DFT results

crystal, space group, case, functional, result
Zn3In2S6, P3m1, +2.25% uniaxial strain along [1-100], rev-vdW-DF2, elastic strain energy 2.305 meV per atom; applied uniaxial stress (σ > 0 for tension) 1.632 GPa
Cd4SSe2Te, P3m1, +1.5% biaxial strain in the (0001) plane, PBE, elastic strain energy 2.845 meV per atom; mean in-plane normal stress in the tension-positive convention 1.082 GPa
trigonal ordered In0.75Ga0.25Se, P3m1, under biaxial strain of -1% in the (0001) plane, PBE+D3(BJ), elastic strain energy 1.763 meV per atom; mean in-plane normal stress in the tension-positive convention -0.871 GPa
ilmenite-type LiNbO3, R-3, +1.2% biaxial strain in the (0001) plane, PBE, elastic strain energy 2.634 meV per atom; mean in-plane normal stress in the tension-positive convention 3.308 GPa